Simulation summary

1. ordered In₀.₈Ga₀.₂P [I4̄]: DFT-LDA elastic stiffness constant C13 58.08 GPa, elastic stiffness constant C33 108.0 GPa, elastic stiffness constant C44 49.52 GPa, ν_H 0.284, estimated Vickers hardness (empirical correlation) 5.684 GPa, longitudinal sound velocity v_l (polycrystalline) 5.111 km s⁻¹